Simulation summary

With HSE, we obtain for the (001) surface plane of LaErS3 (lanthanum erbium sulfide) in P21/m (S termination above Er, from the bulk band edges) (remark: 4f levels left out) an electron affinity (EA) of 4.17 eV.
Calculations on the (001) surface plane of double perovskite Ca2MnWO6 (O termination above 2 Ca, from the bulk band edges) with HSE yield an electron affinity (EA) of 1.13 eV.
Calculations on the (110) surface plane of Ag2InBS4 in I-4 (AgBS2 termination above S, from the bulk band edges) with r²SCAN yield an electron affinity (EA) of 4.52 eV.
With r²SCAN+rVV10, we obtain for the (210) surface plane of Ca6ZrSe8 (calcium zirconium selenide) in Fm-3m (Se termination above Ca2ZrSe2, from the bulk band edges) an electron affinity (EA) of 3.55 eV.
Calculations on the (001) surface plane of La3SbN2 in Pmmn (Sb termination above 2 La, from the bulk band edges) with HSE yield an electron affinity (EA) of 2.52 eV.
With HSE, we obtain for the (0001) surface plane of InIrSe3 (indium iridium selenide) in R-3 (a half-occupied layer of In termination above 3 Se, from the bulk band edges) an electron affinity (EA) of 4.40 eV.
With r²SCAN+rVV10, we obtain for the (001) surface plane of CaYAuTe3 (calcium yttrium gold telluride) in P21/m (2 Te termination above Y, from the bulk band edges) an electron affinity (EA) of 4.37 eV.
With HSE, we obtain for the (100) surface plane of sodalite-type Mg4P6N12S (a half-occupied layer of P termination above 2 Mg, from the bulk band edges) an electron affinity (EA) of 0.59 eV.
Calculations on the (221) surface of SrAlB3O7 in Cmme (ending in half a plane of O over half a plane of O and BO, from the bulk band edges) with HSE yield an electron affinity (EA) of 1.12 eV.
Calculations on the (1-10) surface plane of C2H5KN3O3PS2 in P-1 (S termination above a half-occupied layer of H and HN, from the bulk band edges) with HSE yield an electron affinity (EA) of 1.92 eV.
Calculations on the (001) surface plane of La2Zn2SbAsO2 in P4mm (a half-occupied layer of Sb termination above 2 Zn, from the bulk band edges) with r²SCAN yield an electron affinity (EA) of 4.69 eV.
Calculations on the (100) surface plane of ordered In0.25Al0.75P in P-43m (In (out of InAl) termination above 2 P, from the bulk band edges) with HSE yield an electron affinity (EA) of 2.75 eV.
With r²SCAN, we obtain for the (20-1) surface plane of Gd2SiO5 in C2/c (O termination above O, from the bulk band edges) an electron affinity (EA) of 1.60 eV.
Calculations on the (100) surface of W6PCl17 in C2 (ending in Cl over 3 Cl, from the bulk band edges) with r²SCAN+U+rVV10 yield an electron affinity (EA) of 5.84 eV.
With r²SCAN+rVV10, we obtain for the (0001) surface of Ag3VSe3S in R3m (ending in 3 Ag over S, from the bulk band edges) an electron affinity (EA) of 5.22 eV.
Calculations on the (100) surface plane of LaSF in P4/nmm (LaSF termination above LaSF, from the bulk band edges) with HSE yield an electron affinity (EA) of 3.68 eV.
With r²SCAN, we obtain for the (110) surface plane of Rb2ZrMo3O12 (rubidium zirconium molybdenum oxide) in C2/c (O (out of RbMoO) termination above 2 O, RbMo (out of RbMoO) and RbO, from the bulk band edges) an electron affinity (EA) of 3.99 eV.
With HSE, we obtain for the (-111) surface plane of AsS2 in P-1 (AsS termination above S, from the bulk band edges) an electron affinity (EA) of 3.62 eV.
With HSE, we obtain for the (041) surface plane of NpI3 (neptunium iodide) in Cmcm (I termination above I, I, Np and I, from the bulk band edges) an electron affinity (EA) of 3.86 eV.
Calculations on the (20-1) surface plane of YAlSe3 (yttrium aluminum selenide) in Pm (Se (out of AlSe2) termination above Se and Y, from the bulk band edges) with HSE yield an electron affinity (EA) of 3.20 eV.
Calculations on the (100) surface plane of C6H7BrN2O3Pb in P21/c (Br termination above H, from the bulk band edges) with HSE yield an electron affinity (EA) of 3.78 eV.
Calculations on the (20-1) surface of Zn2Sn2AsP3 in C2 (ending in half a plane of As over Sn, from the bulk band edges) with HSE yield an electron affinity (EA) of 3.64 eV.
With HSE, we obtain for the (101) surface plane of ordered Cd0.5Zn0.5SnAs2 in I-4 (a half-occupied layer of As termination above Cd, from the bulk band edges) an electron affinity (EA) of 4.28 eV.
Calculations on the (0001) surface of HgGa4P4Se in R3m (ending in half a plane of Hg over P, from the bulk band edges) with r²SCAN yield an electron affinity (EA) of 3.26 eV.